Computed values

Sr8As5I (I-4), Va_Sr^0, strontium-rich environment
functional: r2SCAN+rVV10
formation energy: 3.59 eV

silver copper selenide (AgCuSe2) (P21/c), Va_Ag^0, silver-rich environment
functional: r2SCAN
formation energy: -0.33 eV

rutile GeO2 (P42/mnm), Va_O^0, oxygen-rich environment
functional: r2SCAN
formation energy: 5.05 eV

silver zinc indium telluride (AgZnInTe3) (Cm), Va_Te^0, tellurium-rich environment
functional: r2SCAN+rVV10
formation energy: 1.78 eV

La2AuSi3 (Fmmm), neutral Au vacancy, Au-rich
functional: r2SCAN
formation energy: 1.78 eV

kieserite-type CoSO4·H2O, Va_O^0, oxygen-rich environment
functional: r2SCAN+U
formation energy: 3.21 eV

ordered Sc0.125Al0.875N (Cm), Va_N^0, nitrogen-rich environment
functional: r2SCAN
formation energy: 5.15 eV

Tb2PtZn intermetallic (P21/m), Va_Zn^0, zinc-rich environment
functional: r2SCAN
formation energy: 0.92 eV

V2ZnC MAX phase, Va_C^0, carbon-rich environment
functional: r2SCAN
formation energy: 3.15 eV

RbAuI3 (C2/m), neutral I vacancy, I-rich
functional: r2SCAN+rVV10
formation energy: 1.05 eV

Nb4AlC3 (P63/mmc), neutral C vacancy, C-rich
functional: r2SCAN
formation energy: 0.54 eV

HgGa4Sb4Te (R3m), Va_Hg^0, mercury-rich environment
functional: r2SCAN+rVV10
formation energy: 0.60 eV

La5B4N9 (Pbcm), Va_B^0, boron-rich environment
functional: r2SCAN
formation energy: 5.21 eV

barium magnesium iridium oxide (Ba3MgIr2O9) (P63/mmc), Va_O^0, oxygen-rich environment
functional: PBEsol
formation energy: 3.12 eV

Na2Pt3Ga intermetallic (R-3m), Va_Pt^0, platinum-rich environment
functional: r2SCAN
formation energy: 1.64 eV

zinc ruthenium oxide (ZnRu2O6) (P321), Va_O^0, oxygen-rich environment
functional: r2SCAN
formation energy: 2.72 eV

GeTe2 (I-42d), neutral Ge vacancy, Ge-rich
functional: r2SCAN+rVV10
formation energy: 1.12 eV

CeIrCu (Imma), neutral Cu vacancy, Cu-rich
functional: r2SCAN
formation energy: 1.37 eV

magnesium niobium nitride (Mg2NbN3) (P21/c), Va_N^0, nitrogen-rich environment
functional: r2SCAN
formation energy: 3.28 eV

ZnIn2GeN4 (Pmn21), Va_N^0, nitrogen-rich environment
functional: r2SCAN
formation energy: 1.44 eV

Mn4Co3 intermetallic (I4/mmm), Va_Co^0, cobalt-rich environment
functional: r2SCAN
formation energy: 2.20 eV

ordered Ba0.25Sr0.75ZrO3 (Pm), Va_O^0, oxygen-rich environment
functional: r2SCAN
formation energy: 7.03 eV

silver magnesium gallium telluride (AgMg2GaTe4) (I-42m), Va_Ag^0, silver-rich environment
functional: r2SCAN+rVV10
formation energy: 1.05 eV

lanthanum rhodium sulfide (LaRhS3) (Pnma), Va_Rh^0, rhodium-rich environment
functional: r2SCAN
formation energy: 3.09 eV